With r²SCAN, we obtain for a Ga atom (bonded to 4 O; 3.46 Å from the defect) at interstitial H (charge +1; as a hydroxyl; nearest metals In at 2.4 Å, Ga at 2.7 Å, In at 2.7 Å, In at 2.8 Å and In at 2.9 Å) in amorphous In-Ga oxide (In:Ga = 3:1) (remark: such values missed their lab check; a learned potential made the glass) a C_Q(⁷¹Ga) of 14.8 MHz and an EFG asymmetry parameter η of 0.54.

With ωB97X-D3(BJ), we obtain for gaseous MoO2(NH2)⁻ (singlet, anion of: amidodioxomolybdenum) a r(Mo-O) (center to ligand) of 1.719 Å, a Mo–N interatomic distance of 1.980 Å, an angle between the Mo–N and Mo–O bonds of 120 degrees and an angle O-Mo-O of 120 degrees.

With r2SCAN with HSE06 band edges, we obtain for a tin-on-copper substitution in cuprite Cu2O (remark: spin-orbit coupling matters here, and is left out; a charge may not be stable; the carriers probably lie mostly on the host's atoms) a (0/1−) defect level above the top of the valence band of 1.93 eV and a (0/1−) defect level below the bottom of the conduction band of 0.10 eV.

With LAK on r2SCAN geometries, we obtain for an O atom (bonded to 1 In and 3 Zn; 3.31 Å from the defect) at an O vacancy holding two H (charge +2; as one H on metal and a hydroxyl; the missing O was bonded to 3 In and 1 Zn; nearest metals Zn at 2.1 Å, In at 2.1 Å, In at 2.2 Å, In at 2.7 Å and Zn at 2.8 Å) in amorphous In-Zn oxide (In:Zn = 1:3) (remark: such values missed their lab check; a learned potential made the glass) a ¹⁷O QCC (C_Q) of 1.20 MHz.

With r²SCAN, we obtain for interstitial N at the metastable form of the coincidence interface of Si-terminated NiSi2(111) with O-terminated α-quartz SiO2(0001) (one solute atom per 0.88 nm², matched at 7:4 surface cells, rotated by 19.1°, SiO2 strained by 2.4% and 2.4%) (remark: this method missed its lab check; an idealized interface, with no sites tried inside the SiO2; the partner has distorted; the clean interface may be only metastable; the fracture surfaces are metastable; the conductor would break within itself first; the bare oxygen-rich face may have a lower form) a Δ(2γ_int) per solute atom in the Rice-Wang model, solute on the NiSi2 fracture surface (negative = embrittling) of -0.19 eV and a change in Griffith work of interfacial separation due to the solute, per unit area, solute on the NiSi2 free surface after cleavage of -0.03 J/m2.

With PBEsol on rescaled r2SCAN geometries, we obtain for a freestanding 0.43-nm-thick (100)-oriented thin film of Ni-Al compound NiAl in Pm-3m (3 atomic layers, both faces Al-terminated) a N(E_F) of 0.581 states/(eV atom).

Calculations on the etch step (*Si)2(*SiH)SiH + H2O(g) + H2O(g) → (*Si)(*SiH)SiH(OH) + *SiH + H2O(g) (H2O breaking the Si-Si back bond, with a second H2O as the proton's relay) on Si(100)(2×1)-H, one H atop each dimer atom (1.18 nm² cell) with ωB97M-V//r2SCAN+rVV10 (remark: r2SCAN+rVV10 missed its lab check on barriers) yield a barrier height measured from the adsorbed state of 1.91 eV, an apparent activation barrier relative to the separated reactants of 1.23 eV, a reverse barrier from the adsorbed products of 1.76 eV and an overall barrier height with desorption, max(E_j − E_i) for state j after state i of 1.91 eV.

With ωB97M-V//r2SCAN+rVV10, we obtain for the reaction [C2H2N3]* + Ru(EtCp)2 → EtCp* + [C2H2N3]Ru(EtCp) (Ru(EtCp)2 = bis(ethylcyclopentadienyl)ruthenium) at a full inhibitor layer of 1,2,4-triazole (bound by triazole + NH2* → C2H2N3* + NH3; 3.4 per nm²), less one molecule per cell, on amorphous Si3N4, surface groups: 4.3 NH2/nm² + 4.3 NH/nm² (1.16 nm² cell) (remark: not checked against measurements; from a constrained structure, not a true saddle; its edge-sharing tetrahedra may be unusually reactive; one patch of a glass that a learned potential made; the slab has a lower form) a ΔE_TS (vs. separated reactants) of 4.71 eV and a barrier height measured from the adsorbed state of 6.03 eV.

Calculations on a free-standing (112) film of 8 cation layers cut from tetragonal (P42/nmc) HfO2 (indexed on a 3.6 × 3.6 × 5.2 Å cell, with 3 × (O replaced by NH) on each face per 36 Å² cell) with r2SCAN+rVV10 (remark: not checked against measurements) yield an in-plane cation–anion polar displacement magnitude δ_∥ at the film center of 0.086 Å and a magnitude of the out-of-plane cation off-centering relative to the anions at the slab center of 0.000 Å.

With ωB97X-D3(BJ), we obtain for gaseous SnMe3(OSiH3)⁻ (doublet, anion of: trimethyl(siloxo)tin) (remark: the ion is at best metastable) a zero-point energy of 3.648 eV.

Calculations on Al substituting for Si at the (131) twin boundary in C54 TiSi2 (substituting for Si 1.4 Å from the boundary plane, one solute atom per 0.73 nm², with a the shortest axis and c the longest) with r²SCAN (remark: not checked against measurements) yield a segregation energy relative to a substitutional site in bulk TiSi2 (negative = favorable segregation) of -0.17 eV.

With LAK + Boltzmann transport with a constant relaxation time, we obtain for Cu2As (copper arsenide) in P4/nmm (r2SCAN structure) (remark: the same calculation in r2SCAN missed its lab check on Hall coefficients for a constant mean free path) an ordinary R_H at 295 K (H ∥ a, low-field limit, negative if electron-like) of 0.491 ×10⁻¹⁰ m³/C, a normal Hall coefficient at 295 K in a weak magnetic field parallel to c (negative for n-type conduction) of 1.39 ×10⁻¹⁰ m³/C and a directional mean of the ordinary Hall coefficient for ω_cτ ≪ 1 at 295 K (R_H < 0 for electrons) of 0.792 ×10⁻¹⁰ m³/C.

With transition-state theory on rev-vdW-DF2//r2SCAN+rVV10 (no better than guessing on published processes), we obtain for the initial uptake of bis(acetylacetonato)dioxomolybdenum with no inhibitor on amorphous WO3 with 4.1 OH per nm² (a model of tungsten's native oxide) versus amorphous Si3N4 with 4.3 NH2 and 4.3 NH per nm² (precursor at 10 Pa) (remark: this method missed its lab check on sticking probabilities; first steps on ideal surfaces, not a film's selectivity; one patch of a glass that a learned potential made; the limits are for a further step that takes 1 s or no time; the slab has a lower form; this approach missed its lab check on selectivity; uptake on Si3N4 may be too low; uptake on oxidised W is rough) a log₁₀ of uptake rate on oxidized W over Si3N4 (lower limit, 150 °C) of -11.6, a log₁₀ of uptake rate on oxidized W over Si3N4 (lower limit, 250 °C) of -9.7, a log₁₀ of uptake rate on oxidized W over Si3N4 (lower limit, 350 °C) of -8.4, an upper limit of log10 of the uptake rate on oxidised W over that on Si3N4 at 150 °C of -0.9, an upper limit of log10 of the uptake rate on oxidised W over that on Si3N4 at 250 °C of -1.0 and an upper limit of log10 of the uptake rate on oxidised W over that on Si3N4 at 350 °C of -1.1.

With ωB97X-D3(BJ), we obtain for the transition state of the gas-phase reaction Hf(CH3)2Cp2 + cyclo[NHSiH2NHSiH2] → Hf(NHSiH2NHSiH2(cyclo[CHCHCHCHCH]))(CH3)2Cp (singlet path; second reactant: a molecular model of a silazane ring of two Si; surface modeled: silicon nitride) (remark: another of the model's groups binds in the highest saddle, which may lie too low) a magnitude of the imaginary wavenumber of 81 1/cm, a r(Hf–Si) for the extra bond linking the two reactants of 2.95 Å, a MBO(Hf–Si) for the additional bond between reactants 1 and 2 of 0.24, a r(Hf–H) for the extra bond linking the two reactants of 2.16 Å, a MBO(Hf–H) for the additional bond between reactants 1 and 2 of 0.23 and a r(C–Si) for the extra bond linking the two reactants of 2.44 Å.

With r²SCAN, we obtain for the Σ21 (111) twist grain boundary in fluorite NiSi2 (remark: not checked against measurements) a work of separation of 1.54 J/m2.

With r²SCAN, we obtain for the V_Si–C complex in Ni3Si (nickel silicide) in Pm-3m (C next to 4 Ni) a lowest of the three local vibrational mode energies of C (host atoms fixed) of 40 meV, an intermediate ħω of the three localized C modes in a rigid host lattice of 72 meV and a highest C vibrational frequency ħω in the rigid-lattice approximation of 72 meV.

With PBEsol ΔSCF on r2SCAN+rVV10 geometries, we obtain for an F atom (in F5Mo; bonded to Mo; F-Mo 1.81 Å; one of 2 alike) of reacted MoF6 (split into F5Mo (on O and Ti) and F (on Ti)) on bare anatase TiO2(101) (coverage 0.86 per nm²) (remark: not checked against measurements; other products may be lower; less sure, as electrons probably drifted into a level that the hole pulls down) a F 1s XPS chemical shift referenced to the F atom bonded to Mo in the free MoF6 molecule of -1.93 eV.

With r2SCAN+rVV10 with HSE06 band edges, we obtain for H on Te's site in 2H-MoTe2 in P63/mmc (remark: such peaks were too low in GaN; this method missed its lab check on levels) a free-to-bound emission peak (radiative electron capture, initial q = +1) of 0.59 eV.

Calculations on the gas-phase dissociative ionization e⁻ + Co(CO)(NO)(SMe2) → Co(CO)(NO)⁺ + Me2S + 2 e⁻ with ωB97M-V//ωB97X-D3(BJ) (remark: not checked against measurements; spin-contaminated) yield a thermodynamic energy threshold E_thr at 0 K of 8.36 eV.

Calculations on a surface Zr atom (bonded to 7 O, and to O of the adsorbate; 1.2 Å below the adsorbate-free surface's top heavy atom) beside the adsorbed product of the step OH* + MeSO3H → O3SMe* + H2O on monoclinic ZrO2(-111) hydroxylated to 4.5 bridged OH groups/nm² (coverage 0.75 per nm²) with PBEsol ΔSCF on r2SCAN+rVV10 geometries (remark: its lab check passed, but had no case like this; the product may have lower forms; less sure for a transition metal in a compound) yield a Zr 3d5/2 relative binding energy (substrate line set to zero) of 0.44 eV.

Calculations on solid Ir(C7H9O2)3 (C7H9O2 has SMILES CC(=O)C1=C([O-])CCC1) (molecular crystal, space group P21/c, 4 formula units per primitive cell, hypothetical packing copied from the Al analogue) with rev-vdW-DF2 (remark: this method missed its lab check on differences between like compounds; this functional's sublimation energies depend on the pseudopotentials) yield a static sublimation energy without vibrational contributions of 188.4 kJ/mol, a heat of sublimation at 298 K (approximated as static energy − 2RT) of 183.4 kJ/mol, an intermolecular cohesive energy (molecules fixed in their crystal conformation) of 195.0 kJ/mol and a conformational energy change from the in-crystal to the relaxed gas-phase geometry of -6.6 kJ/mol.

With HSE, we obtain for interstitial carbon in zinc blende SiGe in F-43m (an ordered alloy, charge -1, spin 1/2, about Cs symmetry, nucleus: Si with 4 Ge at 2.40 to 2.49 Å, 5.86 Å from the atom with the most spin) (remark: the isotropic part lacks core polarization) a Si-29 contact hyperfine constant of -76.0 MHz and an anisotropic part b of the silicon-29 hyperfine interaction (where A∥ = a + 2b) of -4.67 MHz.

Calculations on the reaction RuCl4(g) → 1/2 [RuCl4]2(g) with RPBE//rev-vdW-DF2 (remark: this method missed its lab check, putting depositions too far uphill) yield a ZPE-uncorrected reaction energy (electronic energies only) of -0.13 eV, a Gibbs free energy of reaction at 200 °C and 1 bar partial pressure of each gas of 0.30 eV, a Gibbs free energy of reaction at 300 °C and 1 bar partial pressure of each gas of 0.38 eV and a Gibbs free energy of reaction at 400 °C and 1 bar partial pressure of each gas of 0.46 eV.

With rev-vdW-DF2, we obtain for Al(EtCp)Cl2 adsorbed on Al/Ir-terminated IrAl(110) a ΔE_ZPE,ads of -0.02 eV, an adsorbate net charge from Bader charge analysis of -0.28 e, a ΔΦ (after minus before adsorption) at one adsorbate per 1.79 nm² of -0.20 eV and a highest harmonic wavenumber of the adsorbate of 3063 1/cm.

Calculations on a Si atom (bonded to 2 H and N, and to O of the surface) of intact adsorbed SiH3(NiPr2) on pristine am-InGaZnO4 surface (coverage 0.86 per nm²) with PBEsol ΔSCF on r2SCAN+rVV10 geometries (remark: not checked against measurements; one small patch, and a learned potential made the glass; partly dissociated, with a bond stretched by over 18%; at best metastable, as a reacted form is lower; a bond of the surface opens) yield a chemical shift of the silicon 2p3/2 binding energy relative to silicon bound to 3 H and N in SiH3(NiPr2) vapour of 0.73 eV.

Calculations on Ge–Ge bond oxidation in Ge(GeH3)3-GeH3 (a germanium cluster model) by H2O2 in aqueous solution (3 further explicit waters, etchant at 1 mol/L, one-step oxidation) with ωB97M-V/SMD//B3LYP-D4 (remark: this method missed its lab check; probably too high, as this functional overestimates saddles with a long O-O bond) yield a Gibbs energy of the transition state relative to the separated reactants (2 Ge-O bonds form, Ge-Ge breaks, O-O breaks and H transfer, 25 °C) of 180.3 kJ/mol.

Calculations on the gas-phase EI fragmentation pathway NbF5(OH2) + e⁻ → NbF4(OH2) + F⁺ + 2e⁻ with r2SCAN-D4//ωB97X-D3(BJ) (remark: not checked against measurements) yield a thermodynamic energy threshold E_thr at 0 K of 23.15 eV.

Calculations on the reaction H2O(g) → O(surface) + H2(g) on initially unpassivated aluminum (100) surface with oxygen adsorbed to an areal density of 9.4 atoms/nm² (1.27 nm² cell) with RPBE//r2SCAN+rVV10 (remark: r2SCAN+rVV10 missed its lab check; a rebuilt layer, which a real surface needn't reach) yield a mean energy change of the reaction on going from zero to this coverage of -1.87 eV.

With rev-vdW-DF2//r2SCAN+rVV10, we obtain for the reaction H2O(g) → O(surface) + H2(g) on O/Ge(100), coverage 9.4 O nm⁻², adsorbed on the clean p(2×2) buckled-dimer reconstruction (1.28 nm² cell) (remark: r2SCAN+rVV10 missed its lab check on metals; a rebuilt layer, which a real surface needn't reach) a mean energy change of the reaction on going from zero to this coverage of -0.28 eV.

With GGA-PBEsol, we obtain for one adsorbed Rh atom at a B-type step (triangular microfacet) of Rh(111) with an alternating Rh–Si step edge (remark: the same calculation in r2SCAN+rVV10 missed its lab check on metal adatoms; the added element's arrangement is assumed) an E_ad at the lower side of the step edge (isolated-atom reference, negative = stable) of -6.184 eV.

Calculations on one HCl molecule in organosilicate glass (SiCOH) with one methyl group to three Si (modelled as Si30C10O55H30) (at one cell's bottleneck, centred 1.02 Å from the nearest atom of the undisturbed glass, closest contact H to O 1.89 Å) with PBE0-D3(BJ) on r2SCAN+rVV10 geometries (remark: not checked against measurements; the glass is a bond-switching model) yield a gas permeation barrier, taken as the maximum insertion energy along the easiest path through the glass with respect to the free gas of 0.46 eV and an activation energy for diffusion, from the most stable site to the top of the easiest path through the glass of 0.90 eV.

Calculations on one Al atom on free-standing pristine monolayer h-BN with RPBE on r2SCAN+rVV10 geometries (remark: not checked against measurements) yield an out-of-plane migration barrier through the layer from the landing site of 5.28 eV.